Calculated properties

NaInSeTe (No. 24) by PBEsol → electron effective mass 0.18 electron masses
Hg4BrCl5I2 (No. 42) by PBEsol+D3(BJ) → calculated band gap 0.90 eV
Li2TaNb5O16 (No. 1) by PBEsol → electron effective mass 1.42 electron masses
AlB2N3 (No. 156), at 1.5 GPa by PBEsol on HSE06 bands+SOC → electron mobility at 300 K (mean over directions) 358.5 cm²/(V s), electron mobility at 300 K (in the basal plane) 300.3 cm²/(V s), electron mobility at 300 K (along c) 475.0 cm²/(V s), hole mobility at 300 K (mean over directions) 40.41 cm²/(V s), hole mobility at 300 K (in the basal plane) 56.11 cm²/(V s), hole mobility at 300 K (along c) 9.019 cm²/(V s)
Sr3PtO4 (No. 139) by PBEsol → electron effective mass 0.78 electron masses
LuScAs2O8 (I-4m2) by PBEsol → electron effective mass 0.47 electron masses
half-Heusler TaIrGe by SCAN+rVV10 → electron effective mass 0.27 electron masses
InNi2Ga (P4/mmm) by r2SCAN → formation energy -0.24 eV per atom
PtSnSeS2 (No. 12) by HSE06 → calculated smallest direct gap 1.998 eV
Cu2SiS2Te (No. 44), at 8 GPa by r2SCAN (remark: without LO-TO splitting) → highest zone-center phonon 568 cm⁻¹
Cu3C (No. 182) by SG4 → elastic constant C33 164.5 GPa, elastic constant C44 19.25 GPa, Poisson's ratio (Hill average) 0.436, longitudinal speed of sound in a polycrystal 4.744 km/s, transverse speed of sound in a polycrystal 1.601 km/s, elastic Debye temperature 245.8 K
Hg3ZnSeTe3 (No. 25) by SOGGA → volume 31.0 Å³ per atom
CuPt-ordered Ga2PAs (No. 160) by GFN1-xTB (tight binding) → volume 23.2 Å³ per atom
4H-zinc monosulfide, [11-20] axis strained uniaxially by -2% by r2SCAN → energy relative to the unstrained cell 2.447 meV/atom, uniaxial stress, positive in tension -2.011 GPa
ZrPbO4 (I-4m2) by PBEsol on HSE06 bands+SOC → electron mobility at 300 K (mean over directions) 83.23 cm²/(V s), electron mobility at 300 K (in the basal plane) 91.03 cm²/(V s), electron mobility at 300 K (along c) 67.63 cm²/(V s)
Y2SiS (No. 141) by PBEsol → volume 22.2 Å³ per atom